Calculated properties

We ran evGW0@PBEsol on Na2BiSbSe4 (P2/m) and found that its theoretical smallest valence-to-conduction band gap at the same k-point is 1.690 eV.

We ran r2SCAN on HfPd2Cu (I4/mmm) and found that its in-plane ρλ product is 15.61 10⁻¹⁶ Ω m² and its bulk resistivity × MFP, c direction is 11.50 10⁻¹⁶ Ω m².